| Compound | System | Theory | Remark | Result |
|---|---|---|---|---|
| α-cristobalite SiO2(101) surface with 4.9 single silanol groups/nm² | reaction O-AlMeCl* + N2O → O-AlCl(OMe)* + N2 (oxidant's insertion; following O-H* + AlMe2Cl → O-AlMeCl* + CH4; the grafted Al is bonded to one O and one OH of the surface), cell area 1.63 nm² | transition-state theory on HSE06-D3(BJ)//r2SCAN+rVV10 | not checked against measurements | log10 of the rate constant of crossing the barrier in s⁻¹ (from the adsorbed state, 300 °C) -4.8; log10 of the rate constant of crossing the barrier in s⁻¹ (from the adsorbed state, 400 °C) -2.2 |
| bare Si0.5Ge0.5(100) with buckled dimers (p(2×2)) | etch step (*Ge)2(*SiF)GeF → (*Ge)2GeF2 + *Si (F moving from its neighbour; once the site has reacted with 1 F2), cell area 1.22 nm² | transition-state theory on rev-vdW-DF2//r2SCAN+rVV10 | r2SCAN+rVV10 missed its lab check on barriers; one random arrangement of the alloy | log10 of the rate constant of crossing the barrier in s⁻¹ (25 °C) -23.5; log10 of the rate constant of crossing the barrier in s⁻¹ (250 °C) -7.7; log10 of the rate constant of crossing the barrier in s⁻¹ (600 °C) 0.7 |
| β-Si3N4(0001) with 6.0 NH2 and 6.0 NH per nm² | etch step (*N)2(*NH)SnF + HF(g) + H2O(g) → (*N)2SnF2···*NH2 + H2O(g) (HF adding across the Sn-N back bond (to *NH), with H2O as the proton's relay; Sn in place of the reacting Si atom), 1.50 nm² cell | transition-state theory on HSE06-D3(BJ)//r2SCAN+rVV10 with a CCSD(T) cluster correction | r2SCAN+rVV10 missed its lab check on barriers; a lower path may exist | log10 of the rate constant of crossing the barrier in s⁻¹ (from the adsorbed state, 25 °C) -10.6; log10 of the rate constant of crossing the barrier in s⁻¹ (from the adsorbed state, 250 °C) -0.9; log10 of the rate constant of crossing the barrier in s⁻¹ (from the adsorbed state, 600 °C) 4.2 |
| clean Ge(111)-(2×2) with adatoms | reaction Sb(CH3)3(g) → Sb(CH3)2* + CH3* (dissociative adsorption; Sb(CH3)2 goes to the Ge adatom and CH3 to the Ge rest atom) at an adatom and the nearest rest atom (bare Ge and bare Ge), 1.66 nm² supercell | transition-state theory on HSE06-D3(BJ)//r2SCAN+rVV10 | r2SCAN+rVV10 missed its lab check on barriers; a higher saddle may lie on the way; a spin crossing wasn't calculated; its electronic state is in doubt | log10 of the rate constant of crossing the barrier in s⁻¹ (from the adsorbed state, 300 °C) -0.9; log10 of the rate constant of crossing the barrier in s⁻¹ (from the adsorbed state, 400 °C) 1.1; log10 of the rate constant of crossing the barrier in s⁻¹ (from the adsorbed state, 500 °C) 2.7 |
| H-terminated Si(111) (one H per surface Si atom) | etch step (*Si)GeCl3 + HF(g) + H2O(g) → *SiH + GeCl3F(g) + H2O(g) (HF breaking the last Ge-Si back bond, with H2O as the proton's relay), cell area 1.15 nm² | transition-state theory on rev-vdW-DF2//r2SCAN+rVV10 | r2SCAN+rVV10 missed its lab check on barriers | log10 of the rate constant of crossing the barrier in s⁻¹ (from the adsorbed state, 25 °C) -30.4; log10 of the rate constant of crossing the barrier in s⁻¹ (from the adsorbed state, 250 °C) -12.8; log10 of the rate constant of crossing the barrier in s⁻¹ (from the adsorbed state, 600 °C) -3.5 |